Relaxed structures from a DFT study of these cases:
- the reaction GaCl3* + DME(g) → GaCl3(DME)* (DME = 1,2-dimethoxyethane) at a top Ga atom (originally bonded to 3 O) on bare β-Ga2O3(010)
- the reaction GaCl3(DME)* + 3 H* (on O) → Ga vacancy holding 3 H + GaCl3(DME)(g) (DME = 1,2-dimethoxyethane) at a top Ga atom (originally bonded to 3 O) on bare β-Ga2O3(010)
- the reaction Ga* + 3 HCl(g) + DME(g) → Ga vacancy holding 3 H + GaCl3(DME)(g) (DME = 1,2-dimethoxyethane) at a top Ga atom (originally bonded to 3 O) on bare β-Ga2O3(010)
- the etch reaction 1/2 Ga2O3(s) + 3 HCl(g) + DME(g) → GaCl3(DME)(g) + 1.5 H2O(g) (DME = 1,2-dimethoxyethane) of bulk Ga2O3 (C2/m)
- a top Ga atom (originally bonded to 3 O) carrying 3 Cl (the surface has 3 H on its O atoms) on bare β-Ga2O3(010)
- a top Ga atom (originally bonded to 3 O) carrying 3 Cl and 1 DME (the surface has 3 H on its O atoms; DME = 1,2-dimethoxyethane) on bare β-Ga2O3(010)

They can include metastable forms and reference structures, such as a clean host or a free molecule. Learned potentials proposed many of the starting structures, and made any amorphous part.

A slab (C4Cl3Ga48H13O74), relaxed in r2SCAN+rVV10 with the first 40 atoms held:
142
Lattice="11.595 0 0 -2.9132 11.8541 0 0 0 27.5" pbc="T T F"
O 1.456 0.069 6.014
O 7.253 0.069 6.014
O 1.499 3.641 6.036
O 7.296 3.641 6.036
O 4.134 3.983 6
O 9.931 3.983 6
O -1.263 7.878 6
O 4.535 7.878 6
O 1.372 8.219 6.035
O 7.17 8.219 6.035
O 1.416 11.791 6.014
O 7.213 11.791 6.014
Ga 1.415 1.8 6.404
Ga 7.213 1.8 6.404
Ga -0.049 4.481 6.366
Ga 5.748 4.481 6.366
Ga 2.92 7.38 6.366
Ga 8.718 7.38 6.366
Ga 1.456 10.06 6.404
Ga 7.253 10.06 6.404
Ga 4.34 0.983 7.488
Ga 10.137 0.983 7.488
Ga 3.006 4.064 7.471
Ga 8.803 4.064 7.471
Ga -0.135 7.796 7.471
Ga 5.663 7.796 7.471
Ga -1.469 10.877 7.488
Ga 4.329 10.877 7.488
O 0.099 5.854 7.574
O 5.896 5.854 7.574
O 2.772 6.006 7.574
O 8.57 6.006 7.574
O 0.068 2.008 7.723
O 5.866 2.008 7.723
O 2.818 2.07 7.684
O 8.616 2.07 7.684
O 0.053 9.79 7.684
O 5.85 9.79 7.684
O 2.803 9.852 7.722
O 8.6 9.852 7.722
O 9.994 4.108 9.043
O 10.098 0.005 9.111
O 1.519 3.893 9.123
O 7.376 3.896 9.079
O 4.153 4.093 9.052
Ga 5.795 4.887 9.15
O -1.357 7.797 9.051
O 4.479 7.79 9.089
O 1.275 7.979 9.144
O 7.087 7.999 9.148
O -1.395 11.791 9.141
O 1.409 11.846 9.055
O 4.376 11.814 9.121
Ga 7.202 1.885 9.234
Ga 0.002 4.966 9.21
Ga 8.614 6.94 9.184
Ga 2.852 6.954 9.21
Ga 1.537 9.948 9.214
Ga 1.336 1.87 9.251
Ga 7.356 9.96 9.254
Ga 4.358 1.175 10.46
Ga 2.922 4.044 10.533
Ga 8.801 4.026 10.515
Ga -0.244 7.831 10.55
O 2.769 2.081 10.559
O 8.626 2.074 10.586
O 5.847 5.916 10.643
Ga 5.641 7.808 10.613
Ga 4.338 10.805 10.644
Ga 10.13 1.01 10.66
O 6.003 1.918 10.687
O 0.06 5.974 10.748
O 2.788 5.977 10.748
O 8.641 5.964 10.711
O 0.103 9.736 10.736
O 5.884 9.777 10.715
O 2.772 9.855 10.699
Ga -1.463 10.846 10.714
O 0.219 1.714 10.782
O 8.503 9.983 10.791
O 4.2 0.059 11.865
O 4.243 3.885 11.949
O 7.326 3.85 12.026
O 10.065 4 11.995
O 1.553 3.814 12.092
Ga 5.766 4.828 12.124
Ga 1.586 10.07 12.149
O 4.44 7.796 12.202
O -1.38 7.961 12.179
O 7.118 7.971 12.2
O 4.283 11.782 12.237
O 9.946 0.07 12.256
Ga 0.048 4.882 12.32
Ga 8.664 6.918 12.311
Ga 7.196 10.005 12.302
Ga 1.288 1.784 12.416
Ga 7.016 1.903 12.386
Ga 2.873 6.832 12.422
O -1.369 11.584 12.442
O 1.494 8.155 12.542
H 4.81 11.319 12.916
Ga 8.762 4.075 13.311
Ga 3.009 3.912 13.361
Ga 4.338 0.905 13.498
O 2.85 2.055 13.632
O 8.545 2.288 13.639
O 5.914 5.849 13.632
Ga -0.057 7.664 13.562
Ga 5.714 7.815 13.557
Ga 10.092 1.274 13.682
O 5.756 1.944 13.708
O 0.04 2.121 13.684
Ga -1.587 10.21 13.658
O 2.982 5.656 13.802
O 8.513 5.8 13.764
O -0.003 5.911 13.792
O 5.833 9.729 13.777
H 6.866 5.776 13.935
O 8.286 9.937 13.884
O 1.675 10.841 13.98
O -0.337 9.233 14.461
H 1.047 10.314 14.523
H 4.251 11.063 15.122
Ga 6.934 9.908 15.361
Cl 9.787 0.422 15.698
Cl 6.252 7.589 15.751
H 3.388 9.719 15.881
C 3.984 10.617 16.077
H 5.521 0.387 16.226
O 5.23 10.22 16.681
H 1.312 9.713 16.767
Cl 8.471 9.718 16.937
H 0.616 11.35 16.914
C 3.218 11.631 16.907
H 6.844 0.446 17.395
C 1.181 10.568 17.442
H 4.412 8.679 17.815
C 5.082 9.533 17.935
O 2.41 11.073 17.925
H 6.075 9.2 18.225
H 0.604 10.24 18.304
H 4.677 10.22 18.676

A slab (C4Cl3Ga48H13O74), relaxed in r2SCAN+rVV10 with the first 40 atoms held:
142
Lattice="11.595 0 0 -2.9132 11.8541 0 0 0 27.5" pbc="T T F"
O 1.456 0.069 6.014
O 7.253 0.069 6.014
O 1.499 3.641 6.036
O 7.296 3.641 6.036
O 4.134 3.983 6
O 9.931 3.983 6
O -1.263 7.878 6
O 4.535 7.878 6
O 1.372 8.219 6.035
O 7.17 8.219 6.035
O 1.416 11.791 6.014
O 7.213 11.791 6.014
Ga 1.415 1.8 6.404
Ga 7.213 1.8 6.404
Ga -0.049 4.481 6.366
Ga 5.748 4.481 6.366
Ga 2.92 7.38 6.366
Ga 8.718 7.38 6.366
Ga 1.456 10.06 6.404
Ga 7.253 10.06 6.404
Ga 4.34 0.983 7.488
Ga 10.137 0.983 7.488
Ga 3.006 4.064 7.471
Ga 8.803 4.064 7.471
Ga -0.135 7.796 7.471
Ga 5.663 7.796 7.471
Ga -1.469 10.877 7.488
Ga 4.329 10.877 7.488
O 0.099 5.854 7.574
O 5.896 5.854 7.574
O 2.772 6.006 7.574
O 8.57 6.006 7.574
O 0.068 2.008 7.723
O 5.866 2.008 7.723
O 2.818 2.07 7.684
O 8.616 2.07 7.684
O 0.053 9.79 7.684
O 5.85 9.79 7.684
O 2.803 9.852 7.722
O 8.6 9.852 7.722
O 9.994 4.107 9.043
O 10.098 0.005 9.111
O 1.518 3.893 9.125
O 7.377 3.897 9.078
O 4.152 4.094 9.052
Ga 5.795 4.886 9.15
O -1.358 7.798 9.051
O 4.479 7.789 9.089
O 1.276 7.979 9.144
O 7.087 7.999 9.148
O -1.396 11.791 9.141
O 1.409 11.845 9.055
O 4.376 11.814 9.121
Ga 7.201 1.886 9.233
Ga 0.002 4.966 9.21
Ga 8.614 6.94 9.184
Ga 2.852 6.953 9.211
Ga 1.538 9.948 9.214
Ga 1.335 1.87 9.253
Ga 7.357 9.96 9.254
Ga 4.357 1.176 10.459
Ga 2.922 4.044 10.534
Ga 8.801 4.026 10.514
Ga -0.244 7.832 10.549
O 2.768 2.082 10.558
O 8.625 2.073 10.586
O 5.848 5.915 10.643
Ga 5.641 7.807 10.613
Ga 4.339 10.805 10.644
Ga 10.129 1.009 10.66
O 6.001 1.92 10.686
O 0.061 5.974 10.747
O 2.787 5.977 10.749
O 8.643 5.963 10.71
O 0.104 9.737 10.737
O 5.884 9.776 10.715
O 2.773 9.854 10.7
Ga -1.462 10.846 10.715
O 0.218 1.713 10.784
O 8.503 9.983 10.791
O 4.201 0.059 11.865
O 4.241 3.886 11.95
O 7.326 3.852 12.024
O 10.067 3.999 11.995
O 1.55 3.812 12.095
Ga 5.765 4.828 12.124
Ga 1.587 10.071 12.149
O 4.444 7.793 12.204
O -1.378 7.961 12.178
O 7.122 7.97 12.198
O 4.28 11.784 12.236
O 9.941 0.068 12.255
Ga 0.048 4.885 12.319
Ga 8.667 6.917 12.311
Ga 7.196 10.003 12.301
Ga 1.284 1.782 12.42
Ga 7.015 1.905 12.384
Ga 2.875 6.833 12.423
O -1.367 11.584 12.441
O 1.496 8.156 12.544
H 4.811 11.325 12.914
Ga 8.763 4.074 13.31
Ga 3.008 3.911 13.362
Ga 4.338 0.906 13.498
O 2.849 2.055 13.633
O 8.543 2.289 13.636
O 5.913 5.847 13.635
Ga -0.056 7.666 13.561
Ga 5.722 7.813 13.557
Ga 10.086 1.268 13.684
O 5.756 1.946 13.706
O 0.04 2.105 13.695
Ga -1.585 10.215 13.662
O 2.981 5.655 13.803
O 8.513 5.798 13.762
O -0.003 5.913 13.791
O 5.835 9.722 13.78
H 6.866 5.774 13.936
O 8.287 9.944 13.883
O 1.675 10.843 13.98
O -0.336 9.234 14.461
H 1.047 10.316 14.523
H 4.235 11 15.111
Ga 6.943 9.905 15.361
Cl 9.744 0.418 15.693
Cl 6.319 7.585 15.745
H 3.357 9.698 15.924
C 3.976 10.589 16.084
H 5.559 0.401 16.215
O 5.224 10.184 16.677
H 1.294 9.776 16.807
Cl 8.486 9.758 16.937
H 0.632 11.428 16.949
C 3.246 11.64 16.901
H 6.896 0.443 17.369
C 1.189 10.639 17.476
H 4.429 8.634 17.815
C 5.082 9.502 17.934
O 2.434 11.123 17.936
H 6.079 9.189 18.232
H 0.618 10.331 18.349
H 4.66 10.185 18.669

A slab (C4Cl3Ga48H13O74), relaxed in r2SCAN+rVV10 with the first 40 atoms held:
142
Lattice="11.595 0 0 -2.9132 11.8541 0 0 0 27.5" pbc="T T F"
O 1.456 0.069 6.014
O 7.253 0.069 6.014
O 1.499 3.641 6.036
O 7.296 3.641 6.036
O 4.134 3.983 6
O 9.931 3.983 6
O -1.263 7.878 6
O 4.535 7.878 6
O 1.372 8.219 6.035
O 7.17 8.219 6.035
O 1.416 11.791 6.014
O 7.213 11.791 6.014
Ga 1.415 1.8 6.404
Ga 7.213 1.8 6.404
Ga -0.049 4.481 6.366
Ga 5.748 4.481 6.366
Ga 2.92 7.38 6.366
Ga 8.718 7.38 6.366
Ga 1.456 10.06 6.404
Ga 7.253 10.06 6.404
Ga 4.34 0.983 7.488
Ga 10.137 0.983 7.488
Ga 3.006 4.064 7.471
Ga 8.803 4.064 7.471
Ga -0.135 7.796 7.471
Ga 5.663 7.796 7.471
Ga -1.469 10.877 7.488
Ga 4.329 10.877 7.488
O 0.099 5.854 7.574
O 5.896 5.854 7.574
O 2.772 6.006 7.574
O 8.57 6.006 7.574
O 0.068 2.008 7.723
O 5.866 2.008 7.723
O 2.818 2.07 7.684
O 8.616 2.07 7.684
O 0.053 9.79 7.684
O 5.85 9.79 7.684
O 2.803 9.852 7.722
O 8.6 9.852 7.722
O 4.156 4.096 9.048
O 10.09 0.015 9.119
O 1.512 3.884 9.125
O 7.382 3.903 9.09
O 9.99 4.114 9.052
O -1.348 7.788 9.056
O 4.479 7.781 9.076
O 1.279 7.975 9.148
O 7.087 7.995 9.141
O -1.394 11.804 9.126
O 1.411 11.845 9.052
O 4.372 11.821 9.118
Ga 7.201 1.892 9.236
Ga 5.797 4.889 9.162
Ga 0.004 4.966 9.21
Ga 2.854 6.947 9.208
Ga 8.62 6.94 9.187
Ga 1.537 9.948 9.209
Ga 1.326 1.876 9.262
Ga 7.345 9.965 9.252
Ga 4.362 1.18 10.452
O 2.778 2.088 10.549
Ga 2.933 4.029 10.528
Ga 8.798 4.042 10.523
O 8.614 2.087 10.612
Ga -0.228 7.827 10.556
Ga 5.645 7.809 10.593
Ga 4.337 10.803 10.636
Ga 10.111 1.003 10.682
O 5.993 1.954 10.678
O 2.75 5.942 10.726
O 5.848 5.91 10.663
O 8.634 5.98 10.731
O 0.1 9.742 10.724
O 5.883 9.784 10.712
O 2.771 9.853 10.692
Ga -1.469 10.852 10.684
O 0.212 1.688 10.804
O 0.046 5.961 10.756
O 8.509 9.97 10.764
O 4.229 0.064 11.854
O 4.253 3.915 11.968
O 10.054 3.987 12.011
O 1.523 3.77 12.106
O 7.3 3.875 12.087
O 4.368 7.767 12.095
Ga 1.571 10.065 12.127
Ga 5.755 4.893 12.195
O -1.375 7.963 12.175
O 7.033 7.965 12.195
O 4.267 11.82 12.206
O 9.922 0.041 12.274
Ga 0.04 4.871 12.318
Ga 8.629 6.976 12.318
Ga 7.245 9.979 12.323
Ga 6.988 1.93 12.385
Ga 2.822 6.801 12.394
O -1.344 11.574 12.408
Ga 1.254 1.739 12.456
O 1.448 8.125 12.487
H 4.825 11.376 12.866
Ga 2.99 3.876 13.348
Ga 8.76 4.074 13.327
Ga 4.342 0.884 13.5
Ga 5.524 7.829 13.521
Ga -1.566 10.112 13.532
O 2.838 2.027 13.636
Ga -0.057 7.638 13.568
Ga 10.058 1.209 13.73
O 5.73 1.967 13.706
O 8.547 2.28 13.694
O 5.954 5.958 13.726
O 5.722 9.717 13.731
O 0.02 2.032 13.756
O 2.958 5.625 13.775
O 8.51 5.822 13.762
O -0.023 5.883 13.805
O 8.355 9.733 13.776
H 6.949 5.912 13.939
O 1.647 10.812 13.94
O -0.355 9.186 14.486
H 1.096 10.273 14.545
Cl 4.203 7.959 15.433
Ga 5.355 10.114 15.473
Cl 9.86 0.097 15.685
H 8.06 9.172 15.676
H 6.441 4.839 16.025
H 8.205 4.952 16.305
O 7.125 6.727 16.306
Cl 3.779 11.21 16.435
C 7.221 5.343 16.592
H 9.106 7.23 16.682
C 7.859 8.936 16.724
O 6.475 9.338 16.937
C 8.083 7.475 17.009
H 8.493 9.554 17.367
H 7.068 5.157 17.663
H 8.021 7.253 18.086
H 5.709 7.844 18.158
C 5.876 8.92 18.175
H 4.928 9.448 18.256
H 6.535 9.209 18.995

A slab (C4Cl3Ga48H13O74), relaxed in r2SCAN+rVV10 with the first 40 atoms held:
142
Lattice="11.595 0 0 -2.9132 11.8541 0 0 0 27.5" pbc="T T F"
O 1.456 0.069 6.014
O 7.253 0.069 6.014
O 1.499 3.641 6.036
O 7.296 3.641 6.036
O 4.134 3.983 6
O 9.931 3.983 6
O -1.263 7.878 6
O 4.535 7.878 6
O 1.372 8.219 6.035
O 7.17 8.219 6.035
O 1.416 11.791 6.014
O 7.213 11.791 6.014
Ga 1.415 1.8 6.404
Ga 7.213 1.8 6.404
Ga -0.049 4.481 6.366
Ga 5.748 4.481 6.366
Ga 2.92 7.38 6.366
Ga 8.718 7.38 6.366
Ga 1.456 10.06 6.404
Ga 7.253 10.06 6.404
Ga 4.34 0.983 7.488
Ga 10.137 0.983 7.488
Ga 3.006 4.064 7.471
Ga 8.803 4.064 7.471
Ga -0.135 7.796 7.471
Ga 5.663 7.796 7.471
Ga -1.469 10.877 7.488
Ga 4.329 10.877 7.488
O 0.099 5.854 7.574
O 5.896 5.854 7.574
O 2.772 6.006 7.574
O 8.57 6.006 7.574
O 0.068 2.008 7.723
O 5.866 2.008 7.723
O 2.818 2.07 7.684
O 8.616 2.07 7.684
O 0.053 9.79 7.684
O 5.85 9.79 7.684
O 2.803 9.852 7.722
O 8.6 9.852 7.722
O 4.179 4.068 9.049
O 9.984 4.088 9.05
O 4.291 0.001 9.084
O 10.094 0.016 9.119
O 1.547 3.88 9.115
O 7.37 3.877 9.103
O -1.314 7.801 9.053
O 4.501 7.781 9.082
O 1.315 7.987 9.13
O 7.105 7.989 9.138
O -1.416 11.846 9.093
O 4.373 11.819 9.131
Ga 1.317 1.9 9.244
Ga 7.141 1.878 9.247
Ga 0.006 4.931 9.194
Ga 5.806 4.897 9.166
Ga 2.877 6.947 9.192
Ga 8.657 6.959 9.182
Ga 1.555 9.957 9.23
Ga 7.336 9.964 9.262
Ga 2.974 4.011 10.524
Ga 8.789 4.043 10.52
Ga -0.135 7.846 10.535
Ga 4.326 1.053 10.565
O 2.762 2.066 10.635
Ga 5.691 7.816 10.595
Ga -1.467 10.847 10.605
Ga 10.108 0.998 10.677
O 0.133 1.855 10.727
O 5.926 1.932 10.709
O 8.566 2.054 10.668
O 2.819 5.914 10.69
O 5.836 5.896 10.682
O 0.061 5.956 10.7
O 8.625 5.969 10.701
O 0.105 9.804 10.693
O 5.909 9.785 10.709
O 2.742 9.966 10.713
Ga 4.365 10.814 10.682
O 8.531 9.961 10.753
O 10.057 4.026 12.006
O 1.491 3.868 12.095
O 4.224 3.908 12.063
O 7.338 3.884 12.058
O 4.43 7.798 12.091
O -1.37 7.922 12.092
O 1.402 8 12.146
O 4.221 0.103 12.177
Ga 5.773 4.856 12.202
O 7.093 7.967 12.189
O -1.368 11.796 12.229
O 4.382 11.851 12.234
O 10.039 0.028 12.269
Ga 1.196 1.878 12.348
Ga 7.135 1.908 12.323
Ga -0.001 4.975 12.297
Ga 2.873 6.857 12.297
Ga 8.659 6.952 12.291
Ga 1.607 10.005 12.261
Ga 7.332 9.965 12.375
H 3.855 11.335 12.92
Ga 8.779 4.078 13.334
Ga 4.349 1.494 13.359
Ga 2.87 4.084 13.386
Ga -0.009 7.738 13.385
Ga -1.419 10.401 13.397
Ga 5.57 7.8 13.535
O 2.932 10.161 13.547
Ga 10.097 1.195 13.722
O 0.042 2.063 13.735
O 5.921 2.113 13.727
O 8.612 2.29 13.686
O 5.977 5.933 13.725
O 2.775 2.266 13.766
O 2.928 5.811 13.779
O 8.518 5.822 13.76
O -0.033 6.005 13.796
O 0.138 9.578 13.794
O 5.974 9.601 13.833
O 8.605 9.775 13.756
H 6.98 5.892 13.926
H 2.582 10.214 14.442
Cl 4.292 7.938 15.502
Ga 5.393 10.085 15.472
Cl 9.886 0.112 15.683
H 8.091 9.207 15.652
H 6.523 4.858 16.049
H 8.288 4.989 16.31
O 7.191 6.753 16.313
Cl 3.809 11.195 16.44
C 7.304 5.372 16.607
H 9.174 7.27 16.645
C 7.917 8.973 16.706
C 8.156 7.513 16.992
O 6.545 9.378 16.965
H 8.573 9.592 17.327
H 7.163 5.19 17.68
H 8.121 7.297 18.071
H 5.81 7.882 18.202
C 5.98 8.958 18.215
H 5.035 9.486 18.321
H 6.659 9.244 19.02

A slab (C4Cl3Ga48H13O74), relaxed in r2SCAN+rVV10 with the first 40 atoms held:
142
Lattice="11.595 0 0 -2.9132 11.8541 0 0 0 27.5" pbc="T T F"
O 1.456 0.069 6.014
O 7.253 0.069 6.014
O 1.499 3.641 6.036
O 7.296 3.641 6.036
O 4.134 3.983 6
O 9.931 3.983 6
O -1.263 7.878 6
O 4.535 7.878 6
O 1.372 8.219 6.035
O 7.17 8.219 6.035
O 1.416 11.791 6.014
O 7.213 11.791 6.014
Ga 1.415 1.8 6.404
Ga 7.213 1.8 6.404
Ga -0.049 4.481 6.366
Ga 5.748 4.481 6.366
Ga 2.92 7.38 6.366
Ga 8.718 7.38 6.366
Ga 1.456 10.06 6.404
Ga 7.253 10.06 6.404
Ga 4.34 0.983 7.488
Ga 10.137 0.983 7.488
Ga 3.006 4.064 7.471
Ga 8.803 4.064 7.471
Ga -0.135 7.796 7.471
Ga 5.663 7.796 7.471
Ga -1.469 10.877 7.488
Ga 4.329 10.877 7.488
O 0.099 5.854 7.574
O 5.896 5.854 7.574
O 2.772 6.006 7.574
O 8.57 6.006 7.574
O 0.068 2.008 7.723
O 5.866 2.008 7.723
O 2.818 2.07 7.684
O 8.616 2.07 7.684
O 0.053 9.79 7.684
O 5.85 9.79 7.684
O 2.803 9.852 7.722
O 8.6 9.852 7.722
O 4.199 4.077 9.031
O 9.993 4.059 9.032
O -1.343 7.799 9.025
O 4.306 0.024 9.125
O 10.085 0.021 9.123
O 1.57 3.871 9.093
O 7.358 3.867 9.122
O 4.478 7.817 9.06
O 1.295 7.992 9.107
O 7.108 8.01 9.137
O -1.423 11.824 9.119
O 4.36 11.816 9.135
Ga 7.119 1.875 9.242
Ga 0.021 4.896 9.178
Ga 5.81 4.921 9.19
Ga 8.637 6.948 9.181
Ga 2.861 6.96 9.176
Ga 1.539 9.978 9.198
Ga 1.338 1.881 9.25
Ga 7.35 9.978 9.266
Ga 3.003 4.014 10.508
Ga 8.808 4.013 10.502
Ga -0.164 7.799 10.484
O 2.78 2.063 10.621
Ga 5.663 7.868 10.555
O 0.073 9.795 10.633
Ga 4.309 1.027 10.68
Ga 10.116 1.002 10.679
O 0.137 1.856 10.729
O 5.915 1.903 10.734
O 8.552 2.045 10.673
O 0.048 5.922 10.674
O 2.861 5.938 10.667
O 8.611 5.919 10.674
O 5.865 5.976 10.674
O 5.909 9.8 10.698
O 2.724 9.949 10.73
Ga 4.348 10.795 10.671
Ga -1.47 10.898 10.702
O 8.531 10.01 10.789
O 1.497 3.908 12.032
O 4.271 3.991 11.989
O 10.022 3.98 12.009
O -1.349 7.867 12.018
O 7.253 3.872 12.109
O 4.475 7.928 12.13
O 1.462 7.977 12.077
Ga 1.375 9.946 12.089
O 7.303 0.026 12.204
O 7.253 8.025 12.18
O 1.578 0.006 12.276
O 10.03 0.026 12.29
Ga 7.06 1.939 12.268
Ga -0.023 4.945 12.289
Ga 5.771 4.999 12.26
Ga 2.958 6.877 12.267
Ga 8.718 6.865 12.274
O 1.404 11.844 12.256
Ga 1.218 1.938 12.37
Ga 7.452 9.993 12.393
H 4.098 11.415 13.013
Ga 2.935 4.126 13.299
Ga 8.714 4.101 13.335
Ga 0.007 7.709 13.306
Ga 5.798 7.736 13.45
O 2.766 2.351 13.613
O 0.237 9.519 13.613
Ga 10.037 1.263 13.682
O -0.03 2.134 13.704
O 8.472 2.285 13.7
Ga 3.977 0.991 13.839
O 5.698 1.834 13.805
O 2.915 5.848 13.755
O 8.71 5.831 13.772
O 0.029 5.997 13.767
O 5.865 5.971 13.764
O 8.894 10.079 13.841
O 6.207 9.505 13.925
Ga -1.009 10.907 13.864
H 6.239 1.702 14.593
H 8.507 9.771 14.685
Cl 3.424 10.545 14.814
H 7.825 7.359 15.039
O 0.058 11.851 14.961
Ga 5.529 10.08 15.539
H 3.205 7.931 15.576
Cl 9.716 0.22 15.683
O 5.248 7.836 15.736
H 3.856 6.313 15.899
C 3.935 7.368 16.148
C 7.635 7.635 16.078
O 7.797 9.055 16.212
H 6.185 6.1 16.336
C 6.274 7.173 16.52
H 8.394 7.112 16.668
H 3.818 7.569 17.213
C 8.417 9.442 17.447
H -2.163 9.039 17.485
H 8.444 10.529 17.458
H 6.079 7.41 17.569
Cl 5.174 10.133 17.707
H 7.832 9.09 18.297

A slab (C4Cl3Ga48H13O74), relaxed in r2SCAN+rVV10 with the first 40 atoms held:
142
Lattice="11.595 0 0 -2.9132 11.8541 0 0 0 27.5" pbc="T T F"
O 1.456 0.069 6.014
O 7.253 0.069 6.014
O 1.499 3.641 6.036
O 7.296 3.641 6.036
O 4.134 3.983 6
O 9.931 3.983 6
O -1.263 7.878 6
O 4.535 7.878 6
O 1.372 8.219 6.035
O 7.17 8.219 6.035
O 1.416 11.791 6.014
O 7.213 11.791 6.014
Ga 1.415 1.8 6.404
Ga 7.213 1.8 6.404
Ga -0.049 4.481 6.366
Ga 5.748 4.481 6.366
Ga 2.92 7.38 6.366
Ga 8.718 7.38 6.366
Ga 1.456 10.06 6.404
Ga 7.253 10.06 6.404
Ga 4.34 0.983 7.488
Ga 10.137 0.983 7.488
Ga 3.006 4.064 7.471
Ga 8.803 4.064 7.471
Ga -0.135 7.796 7.471
Ga 5.663 7.796 7.471
Ga -1.469 10.877 7.488
Ga 4.329 10.877 7.488
O 0.099 5.854 7.574
O 5.896 5.854 7.574
O 2.772 6.006 7.574
O 8.57 6.006 7.574
O 0.068 2.008 7.723
O 5.866 2.008 7.723
O 2.818 2.07 7.684
O 8.616 2.07 7.684
O 0.053 9.79 7.684
O 5.85 9.79 7.684
O 2.803 9.852 7.722
O 8.6 9.852 7.722
O 4.195 4.078 9.04
O 9.99 4.096 9.037
O -1.345 7.787 9.034
O 4.289 0.02 9.123
O 10.104 0.02 9.126
O 1.568 3.873 9.102
O 7.356 3.876 9.132
O 4.48 7.788 9.05
O 1.292 7.99 9.112
O 7.115 7.995 9.147
O -1.415 11.834 9.107
O 4.35 11.824 9.118
Ga 1.337 1.887 9.241
Ga 0.023 4.907 9.181
Ga 5.81 4.92 9.179
Ga 8.637 6.927 9.193
Ga 2.857 6.959 9.175
Ga 1.536 9.974 9.188
Ga 7.145 1.878 9.278
Ga 7.325 9.977 9.285
Ga 2.994 4.028 10.512
Ga 8.82 4 10.517
Ga -0.172 7.797 10.49
Ga 5.662 7.874 10.544
O 2.784 2.073 10.645
O 8.617 2.077 10.609
O 0.067 9.78 10.637
O 5.864 9.784 10.626
Ga 4.322 1.033 10.665
Ga 10.126 1.011 10.678
O 0.147 1.868 10.729
O 0.064 5.929 10.683
O 2.849 5.941 10.67
O 8.616 5.923 10.714
O 5.877 5.966 10.677
O 2.719 9.95 10.716
Ga 4.335 10.811 10.658
Ga -1.475 10.888 10.667
O 5.946 1.856 10.772
O 8.526 10.012 10.798
O 4.261 3.998 11.997
O 10.048 4.02 12.044
O 7.266 3.817 12.141
O 1.516 3.923 12.06
O -1.336 7.864 12.053
O 4.474 7.874 12.095
O 1.464 7.981 12.106
Ga 1.39 9.949 12.069
O 1.617 0.022 12.221
Ga 5.794 4.929 12.2
O 1.405 11.831 12.245
O 4.467 11.832 12.233
O 9.997 0.032 12.32
Ga 1.258 1.944 12.328
Ga 0.004 4.979 12.306
Ga 2.942 6.859 12.28
Ga 8.71 6.897 12.303
O 7.237 8.044 12.267
Ga 6.915 1.869 12.478
Ga 7.655 9.986 12.539
H 5.425 11.726 12.458
Ga 8.737 4.031 13.346
Ga 2.953 4.112 13.34
Ga 0.021 7.756 13.346
Ga 5.682 7.889 13.484
Ga 4.141 1.11 13.737
O 0.082 2.085 13.731
O 8.561 2.243 13.725
O 2.766 2.343 13.68
O 6.018 6.007 13.722
O 0.311 9.578 13.652
Ga -1.102 10.806 13.741
Ga 10.127 1.259 13.754
O 5.702 1.933 13.842
O 2.984 5.835 13.767
O 8.523 5.787 13.786
O -0.013 6.032 13.79
H 7.022 5.907 13.922
O 6.158 9.68 13.851
O 8.94 9.958 13.868
O 2.862 0.088 14.87
H 2.314 0.845 15.138
Cl 4.343 8.058 15.394
Ga 5.493 10.194 15.456
H 8.086 9.142 15.582
Cl 10.01 0.19 15.747
Cl 3.81 11.339 16.109
H 7.097 6.92 16.406
H 8.865 7.016 16.369
C 7.888 8.892 16.63
C 7.963 7.403 16.866
O 6.551 9.395 16.942
H 8.598 9.454 17.242
O 7.942 7.04 18.236
H 9.959 6.556 18.336
C 6.36 9.835 18.302
H 5.312 10.107 18.4
H 6.993 10.704 18.494
C 9.208 7.163 18.855
H 9.559 8.203 18.885
H 6.61 9.008 18.963
H 9.098 6.803 19.876
